When one adsorbed Au atom on the bare (100) surface of TiN is calculated with transition-state theory on rev-vdW-DF2 with r²SCAN+rVV10's prefactor (remark: the same calculation in r2SCAN+rVV10 missed its lab check on barriers; the program warned about an electronic state; only a scale, as the barrier is under 3 kT), the surface-diffusion hop rate per path, lowest-barrier direction, 25 °C is 9.6e+10 s⁻¹, the surface-diffusion hop rate per path, lowest-barrier direction, 100 °C is 1.3e+11 s⁻¹, the surface-diffusion hop rate per path, lowest-barrier direction, 250 °C is 1.9e+11 s⁻¹ and the surface-diffusion hop rate per path, lowest-barrier direction, 400 °C is 2.3e+11 s⁻¹.

When F on O's site next to a vacancy of O in alpha-quartz SiO2 [P3221] (charge 0, spin 1/2, about C1 symmetry, nucleus: Si with 3 O at 1.62 to 1.63 Å and 1 Si at 2.40 Å, 2.4 Å from the atom with the most spin) is calculated with PBEsol on HSE06 geometries (remark: the isotropic part lacks core polarization), the ²⁹Si Fermi contact term is -247 MHz and the A_dip(²⁹Si) (A∥ = A_iso + 2A_dip) is -11.4 MHz.

We ran PBEsol + Boltzmann transport with a constant mean free path on AuSc [Pm3̄m] (relaxed using the r2SCAN functional) (remark: not checked against measurements; the lattice has imaginary phonons at 295 K in one or more functionals) and found that its three-axis-averaged transverse orbital Δρ/ρ(0) at Bℓ = 100 T nm (ℓ the mean free path) is 0.77 %, its three-axis-averaged transverse orbital Δρ/ρ(0) at Bℓ = 1000 T nm (ℓ the mean free path) is 21 %, its orbital LMR at B × MFP = 100 T nm (mean of three axes) is 0.19 % and its orbital LMR at B × MFP = 1000 T nm (mean of three axes) is 4.6 %.

We ran r²SCAN-D4//ωB97X-D3(BJ) on the gas-phase dissociative electron attachment e⁻ + SiPh(OMe)2 → SiPh(OMe)⁻ + OCH3 (remark: not checked against measurements) and found that its thermodynamic threshold energy at 0 K is 2.49 eV.